Q: What does r2SCAN with a full core hole give for an O atom (neighbours Ga at 1.81 Å (which has 4 O), Zn at 1.89 Å (3 O), In at 2.08 Å (5 O)) in InGaZnO₄ (amorphous, low density, 5.24 g/cm³) (defect-free, melt-quenched sample 4, broadened by 1 eV, energy scale aligned to the experimental peak of ZnO) (remark: such values missed their lab check; a learned potential made the glass)?
A: The oxygen K-edge XAS onset (0.25 Mb cross-section threshold) is 532.58 eV, the O K-edge absorption centroid position in the 528–548 eV window is 538.25 eV, the O K-edge XANES peak energy (peak 1 of 2) is 533.9 eV and the position of the 2nd of 2 oxygen K-edge absorption peaks is 537.2 eV.